Q: What does HSE06 hybrid DFT give for CdPb$_{3}$SeTe$_{3}$(0 1 0) (#38) (slab thickness = 17.6 Å)?
A: The calculated minimum direct energy gap is 1.216 eV.